La-Mg-Pd compound La₃MgPd₂ (space group P4/mmm) by r2SCAN -> Pd quadrupolar coupling constant C_Q (absolute value) 14.7 MHz, maximum palladium nuclear quadrupole resonance (NQR) frequency 4.40 MHz
barium nickel platinum antimonide Ba₂NiPt₃Sb₄ (space group P4̄m2) by r2SCAN -> Ni quadrupolar coupling constant C_Q (absolute value) 3.02 MHz, maximum nickel nuclear quadrupole resonance (NQR) frequency 1.51 MHz